First-principles data

amorphous multicomponent oxide with In, Ga and Zn cations in a mole ratio of 10:1:1, H on metal at an O vacancy holding one H (charge +1)
functional: r2SCAN
remark: such values missed their lab check, which had only other elements; a learned potential made the glass; some sites aren't minima in HSE06
average absolute value of C_Q(²H) across 21 sites: 0.052 MHz
minimum magnitude of the ²H quadrupolar coupling constant C_Q over 21 sites: 0.024 MHz
maximum magnitude of the ²H quadrupolar coupling constant C_Q over 21 sites: 0.067 MHz
standard deviation (1σ) of the magnitude of the ²H quadrupolar coupling constant C_Q over 21 sites: 0.013 MHz
mean abs(C_Q) of ²H over 13 sites coordinated by 2 In: 0.050 MHz
mean absolute value of C_Q(H-2) over the 4 sites bonded to 1 In plus 1 Ga: 0.062 MHz